Computed values

Compound, Case, Method, Remark, Reaction enthalpy at 298 K [eV]
the reaction Rh(EtCp)(cod)(g) + 15 NH3(g) → Rh(s) + 15 HCN(g) + 51/2 H2(g), "cod: 1,5-cyclooctadiene", ωB97M-V with measured sublimation enthalpies, this method missed its lab check, 27.80
reaction Ru(CH2CHCHCH2)(CO)3(g) + 1/3 (CH3)3CNH2(g) → Ru(s) + CH2CHCHCH2(g) + 5/6 CH3CCH(g) + 3/2 CO2(g) + 1/3 HCN(g), -, ωB97M(2) with measured sublimation enthalpies, the same calculation in ωB97M-V missed its lab check, 2.08
reaction MoCl5(g) + 5/6 (CH3)2NNH2(g) → Mo(s) + 5/3 HCN(g) + 5 HCl(g), -, CCSD(T) with measured sublimation enthalpies, -, 0.55
reaction MoF5(g) + 13/2 SiH2Cl2(g) → MoSi2(s) + 13/4 SiCl4(g) + 5/4 SiF4(g) + 13/2 H2(g), -, CCSD(T) with measured sublimation enthalpies and rev-vdW-DF2's formation energy of the solid, -, -9.94
reaction Ir(C2H4)2Cp(g) + 18 H2O(g) → Ir(s) + 9 CO2(g) + 49/2 H2(g), -, ωB97M(2) with measured sublimation enthalpies, the same calculation in ωB97M-V missed its lab check, 6.64
the reaction Ni(tmeda)Cl2(g) + 5/4 Si2H6(g) → NiSi2(s) + tmeda(g) + 1/2 SiCl4(g) + 15/4 H2(g), tmeda: tetramethylethylenediamine, ωB97M(2) with measured sublimation enthalpies and rev-vdW-DF2's formation energy of the solid, the same calculation in ωB97M-V missed its lab check, -1.79
reaction Ru(acac)2(CO)2(g) + 6 Al(CH3CH(CH2)CH3)3(g) → RuAl6(s) + 2 CH3CCC(CH3)O(g) + 7 CH3CH(CH3)CH3(g) + 11 CH3C(CH2)CH3(g) + 2 CO(g) + H2(g) + 2 H2O(g), acac: acetylacetonate, CCSD(T) with measured sublimation enthalpies and rev-vdW-DF2's formation energy of the solid, -, 5.03
reaction Ir(EtCp)(cod)(g) + 3/2 Al(CH3)2Cl(g) → IrAl(s) + 1/2 AlCl3(g) + cyclo[C(CCH2)CHCHCHCH](g) + 4 C2H4(g) + 1/4 C2H2(g) + 5/2 CH3(g), "cod: 1,5-cyclooctadiene", ωB97M-V with measured sublimation enthalpies and rev-vdW-DF2's formation energy of the solid, this method missed its lab check, 7.92
reaction WO2Cl2(g) + 5 SiH3CH3(g) → WSi2(s) + SiCl2(g) + 2 SiO(g) + 15/2 H2(g) + 5 CH3(g), -, ωB97M-V with measured sublimation enthalpies and rev-vdW-DF2's formation energy of the solid, this method missed its lab check, 11.62
the reaction Pt(CH3)3Cp(g) + SiH4(g) → PtSi(s) + CpH(g) + 3/2 C2H4(g) + 3 H2(g), -, ωB97M-V with measured sublimation enthalpies and rev-vdW-DF2's formation energy of the solid, this method missed its lab check, -1.98
tantalum film growth reaction TaBr5(g) + 5 Al(CH3)3(g) → Ta(s) + 5 Al(CH3)2Br(g) + 5 CH3(g), -, CCSD(T) with measured sublimation enthalpies, -, 5.83
reaction Rh(CH2CHCH2)3(g) + AlCl3(g) + 3 H2(g) → RhAl(s) + 3 CH3CHCH2(g) + 3 HCl(g), -, ωB97M(2) with measured sublimation enthalpies and rev-vdW-DF2's formation energy of the solid, the same calculation in ωB97M-V missed its lab check, -0.77
the reaction 2 Ru(CO)4(g) + 3 SiH3N(CH3)2(g) → Ru2Si3(s) + 3 CH3NCH2(g) + 8 CO(g) + 6 H2(g), -, ωB97M-V with measured sublimation enthalpies and rev-vdW-DF2's formation energy of the solid, this method missed its lab check, 1.02
reaction 3 Rh(acac)(CO)2(g) + 4 SiH3N(CH3)2(g) → Rh3Si4(s) + 4 CH3NCH2(g) + 3 CH3CCH(g) + 3 CH2CO(g) + 6 CO(g) + 13/2 H2(g) + 3 H2O(g), acac: acetylacetonate, ωB97M(2) with measured sublimation enthalpies and rev-vdW-DF2's formation energy of the solid, the same calculation in ωB97M-V missed its lab check, 10.71
reaction TiF4(g) + 5/2 [AlI3]2(g) + 7/2 H2(g) → TiAl(s) + 4 AlFI2(g) + 7 HI(g), -, ωB97M-V with measured sublimation enthalpies and rev-vdW-DF2's formation energy of the solid, this method missed its lab check, 8.17
reaction Sc(Me-amd)Cp2(g) + 4 Al(CH3)3(g) → Al3Sc(s) + AlCp(g) + CpH(g) + CH3NCCH2(g) + 6 C2H4(g) + HCN(g) + 7 H2(g), "Me-amd: N,N'-dimethylacetamidinate", ωB97M-V with measured sublimation enthalpies and rev-vdW-DF2's formation energy of the solid, this method missed its lab check, 12.59